Calculated properties

| Compound | Space group | System | expt. | Functional | E$_f$ [eV per atom] |
|---|---|---|---|---|---|
| SnWTi$_7$O | C222$_1$ | - | - | r²SCAN | -0.67 |
| Au3Zn | I4/mmm | - | - | r²SCAN | -0.12 |
| BAs$_3$O$_6$ | P$\bar{1}$ | - | - | HSE | -1.51 |
| Lu$_2$Ba$_3$O$_5$I$_2$ | I4/mmm | - | - | r²SCAN | -3.11 |
| pyrochlore Sc$_2$Ge$_2$O$_7$ | - | - | - | r²SCAN | -2.77 |
| In$_2$Hf$_3$B$_4$ | P$\bar{3}$m1 | - | - | r²SCAN | -0.73 |
| Zn2Al2Te5 | C2 | - | - | r²SCAN+rVV10 | -0.53 |
| CaRb$_4$F$_6$ | R$\bar{3}$c | - | - | r²SCAN+rVV10 | -3.28 |
| Nb$_2$HfC$_3$ | P$\bar{3}$m1 | - | - | r²SCAN | -0.80 |
| Hf$_7$BiSi$_7$BO$_{32}$ | Pmm2 | - | - | r²SCAN+rVV10 | -3.27 |
| LaHfTaO6 | P312 | - | - | r²SCAN | -3.58 |
| Pd$_3$Ir$_5$Sc$_8$Ba$_2$ | I4/mmm | - | - | GGA-PBEsol | -0.81 |
| KBa$_2$NbO$_6$ | C2/c | - | - | r²SCAN | -2.59 |
| Na2LiCaCuMo3O12 | Ibca | - | - | r²SCAN | -2.22 |
| GaLiSiTeS$_3$ | P1 | - | - | r²SCAN | -0.84 |
| Ga$_{23}$Ge$_2$As$_{12}$P$_{11}$ | P3m1 | spin-paired calculation | - | HSE | -0.43 |
| CuAgSrGeS$_4$ | I$\bar{4}$ | - | - | HSE06+D3 | -0.92 |
| AlFeAc$_2$O$_6$ | R$\bar{3}$ | - | - | HSE | -3.06 |
| SnSi | F-43m | - | - | r²SCAN | 0.15 |
| CaSrTeSe | R3m | - | - | r²SCAN+rVV10 | -2.13 |
| SbS | I4$_1$/a | - | - | r²SCAN+rVV10 | -0.21 |
| ZrCoNi4 | F-43m | - | - | r²SCAN | -0.28 |
| Ir$_3$RuY$_5$CaGe$_2$Si$_4$ | Cm | - | - | r²SCAN | -1.02 |
| ZnBaSe$_2$ | Pnma | - | - | r²SCAN+rVV10 | -1.58 |
| LuLaSe$_3$ | Pnma | - | - | r²SCAN+rVV10 | -2.24 |
| Na$_{23}$LiGe$_2$Si$_9$O$_{36}$ | P1 | - | - | HSE | -2.18 |
| Ta$_2$Zr$_6$Sc$_2$RbO$_2$N$_9$ | P$\bar{3}$m1 | - | - | r²SCAN | -2.01 |
| VO | Pm$\bar{3}$m | - | VO (face-centred cubic, Fm-3m): formation enthalpy = -431.8 kJ/mol (298 K) | r²SCAN | -2.20 |
| W$_3$B$_2$S$_9$ | P$\bar{6}$2m | - | - | HSE06+D3 | -0.71 |
| In$_2$Hf$_3$N$_2$ | P$\bar{3}$m1 | - | - | r²SCAN | -1.16 |
| MoThNa$_2$O$_6$ | Cmc2$_1$ | - | - | r²SCAN | -2.68 |
| Tl$_3$La$_4$Li | Im$\bar{3}$m | - | - | r²SCAN | -0.43 |